Crystal; Symmetry; System; Method; Remark; Result
monoclinic ScOI; C2/m; -; r²SCAN+D3(BJ); -; volume 22.3 Å^3/atom
cubic NaTl2AlF6; Fm-3m; -; HSE06; -; formation energy per atom -2.84 eV per atom
tetragonal Hf2TaCu; P4/mmm; -; optPBE-vdW; -; volume 18.9 Å^3/atom
orthorhombic CuSi; Immm; at 10 gigapascals; PBEsol; doubtful; average band velocity magnitude at E_F 8.142 10⁵ m/s